formula  space group  theory  remark  energy of mixing from Tl2CS3 and Tl2CSe3 in the C2/c structure [meV/atom]
Tl4C2Se5S  P1  LAK  doubtful: it includes the strain energy of another functional's geometry  -1.472